First-principles data

TaN(100) (cubic, clean, distorted), C atom (bonded to 2 H, C and Ga; one of 2 alike) of intact adsorbed GaEt3, coverage 0.65 per nm²
functional: r2SCAN ΔSCF on r2SCAN+rVV10 geometries
remark: not checked against measurements; the thin slab distorts; the surface is metastable, as it has a lower form; the slab is probably too thin, so it may be 0.4 eV off
initial-state part of the C 1s shift (relative to C bonded to 2 H, C and Ga in gaseous GaEt3, after adding the adsorbate-free surface's work function): 0.16 eV

β-Ga2O3 (C2/m), C_O-Be_Ga, charge +1, on the O site with 3 Ga at 1.84 to 1.94 Å and the Ga site with 4 O at 1.84 to 1.87 Å, atom: C with 1 O at 1.28 Å, 1 Be at 1.68 Å and 1 Ga at 2.04 Å, part of the defect
functional: r2SCAN ΔSCF
remark: such values missed their lab check
initial-state C 1s binding-energy shift with respect to the C interstitial with charge +4: -5.91 eV